Calculated properties

Within r2SCAN, a (11$\bar{2}$0)-oriented surface of BaPdO$_{3}$ in P6$_{3}$mc (11.3 Å thick) is found to have a surface energy of 0.72 J/m².
A (010)-oriented surface of Pb$_{3}$CdSnTe$_{5}$ in Cm (4.5 Å thick) was studied in HSE06, where its surface energy equals 0.12 J/m².